Q: What does DFT (r2SCAN) give for the point defect Ir_{Ca} in CaF2 in Fm-3m (remark: this charge state isn't settled)?
A: The closest iridium–calcium distance, charge state -5 is 2.62 Å and the Ir dopant offset from the lattice site at q = -5 is 1.26 Å.